Simulation summary

When TiZrSi [Cmcm] is calculated with r2SCAN meta-GGA, the average DOS within approximately ±0.4 eV of the Fermi level is 1.060 states/eV per atom. When a sheet of MgSiS3 (two layers, parallel, S over S) is calculated with rev-vdW-DF2, the unit-cell parameter a is 3.445 Å, the avg. NN distance rNN is 2.376 Å, the geometric thickness (center to center of the outermost atoms) is 15.59 Å and the vertical separation of the two layer centers is 9.558 Å. We ran r2SCAN meta-GGA on monoclinic Ag₂InSn [P2/m] (1/1 SL) and found that its average DOS within approximately ±0.4 eV of the Fermi level is 0.327 states/eV per atom. We ran vdW-DF-C09 on an atomically thin sheet of CrPCl (double layer, interlayer rotation 180°, P–P eclipsed across the interface) and found that its largest local magnetic moment (spin contribution) is 2.455 μB. When orthorhombic ordered Sn₀.₂₅Ge₀.₇₅ [Pmn2₁] is calculated with rVV10, the average DOS within approximately ±0.4 eV of the Fermi level is 0.107 states/eV per atom. We ran DFT (PBE) on tetragonal ordered Ba₀.₅Sr₀.₅Hf₀.₅Zr₀.₅O₃ [P4mm] (1/1 SL) and found that its volume per atom is 14.7 A^3/atom. When an atomically thin sheet of ordered AlTe₀.₅Se₀.₅ (parallel-stacked bilayer, Se on top of Al) is calculated with PBE+D3(BJ), the unit-cell parameter a is 3.901 Å, the avg. NN distance rNN is 2.549 Å, the geometric thickness (center to center of the outermost atoms) is 13.33 Å and the vertical separation of the two layer centers is 8.312 Å. We ran r2SCAN meta-GGA on rock-salt CsCl [Fm3̄m] (remark: doubtful) and found that its mh* (harmonic average over directions) is 2.155 m0. We ran MACE-MPA-0 (machine-learned potential) on tetragonal ordered HfGe₀.₅Si₀.₅O₄ [I4̄] and found that its bulk modulus B0 is 223 GPa. When orthorhombic MnPtPdNi [Pmmm] is calculated with DFT (PBE), the average DOS within approximately ±0.4 eV of the Fermi level is 0.915 states/eV per atom, the spin polarisation near the Fermi level is 12.02 % and the largest local magnetic moment (spin contribution) is 3.420 μB. When an atomically thin sheet of ordered In₀.₅Ga₀.₅S (bilayer, parallel stacking, S over S) is calculated with HSE06@PBE (remark: doubtful), the E_vac − E_VBM is 6.93 eV. We ran DFT (PBE) on trigonal IrNi₂Cu₃ [P3m1] and found that its volume per atom is 12.3 A^3/atom. When rhombohedral CoPt₂Ni₂ [R3m] is calculated with EAM (force field), the bulk modulus B0 is 197 GPa. We ran PET-MAD-S 1.6+D3(BJ) (machine-learned potential) on an atomically thin sheet of ordered InSe₀.₅S₀.₅ and found that its formation energy is -0.65 eV atom⁻¹. When Mg2STe [R3m] is calculated with DFT (PBEsol) (remark: doubtful), the mh* (harmonic average over directions) is 0.423 m0. We ran PBE+D3(BJ) on a sheet of Tl2O (two layers, parallel, Tl over Tl) and found that its bilayer binding energy is 0.258 J/m2. When an atomically thin sheet of ordered Zr₀.₅Ti₀.₅Br (bilayer, one layer rotated by 180°, Br directly above Ti) is calculated with r2SCAN meta-GGA, the average DOS within approximately ±0.2 eV of the Fermi level is 0.564 states/eV per atom. We ran rev-vdW-DF2 on an atomically thin sheet of GaSb (bilayer, one layer rotated by 180°, Sb directly above Ga) and found that its work function φ is 4.51 eV. When SrGaSi [Pmna] (2 + 2 superlattice) is calculated with r2SCAN meta-GGA, the volumetric mass density is 4.312 g cm⁻³, the avg. NN distance rNN is 2.688 Å, the unit-cell parameter a is 4.467 Å, the lattice constant b is 8.775 Å, the length of lattice vector c is 14.57 Å and the average distance d_avg from Si to the 3 nearest atoms is 2.487 Å. When an atomically thin sheet of WSeTe (bilayer, one layer rotated by 180°, Te directly above W) is calculated with rev-vdW-DF2 (remark: doubtful), the electron affinity (EA) is 4.69 eV. We ran MACE-MPA-0 (machine-learned potential) on TaNbVC2 [R3m] and found that its volume per atom is 12.1 A^3/atom. We ran PET-OMat-S (machine-learned potential) on trigonal MnCdSn₂N₂P₂ [P3m1] (2/2 SL) and found that its formation energy is 0.23 eV atom⁻¹. We ran DFT (PBE) on monoclinic Ga₆P₅As [Cm] and found that its mh* (harmonic average over directions) is 0.198 m0. When orthorhombic Al₄P₃N [Amm2] is calculated with PBE+D3(BJ), the calculated band gap Eg is 0.00 eV.